* Si(111) with a monolayer of H (one on each outermost Si atom), etch step (*Si)3Si(OCH3) + HCl(g) → (*Si)2SiCl(OCH3) + *SiH (HCl breaking the Si-Si back bond), 1.15 nm² surface cell: HSE06-D3(BJ)//r2SCAN+rVV10 (remark: not checked against measurements) adsorption energy E_ads before reaction (negative = exothermic) -0.37 eV, energy change on forming the product from the separated reactants -0.08 eV
* (101)-oriented alpha-cristobalite SiO2 with a silanol number of 4.9 OH/nm2 (all single silanols), reaction O-H* + Ti(OtBu)4 → O-Ti(OtBu)3* + tBuOH (first ligand exchange), 1.63 nm² supercell: RPBE//r2SCAN+rVV10 (remark: not checked against measurements) adsorption energy E_ads of the reactant (negative = exothermic) 0.43 eV, energy of reaction ΔEr (reactants and products both separated) -0.05 eV, E(separated products) − E(separated reactants) at the best site found 0.01 eV, ΔE (separated reactants → adsorbed products, before desorption) 1.45 eV, desorption energy of the gas-phase product -1.50 eV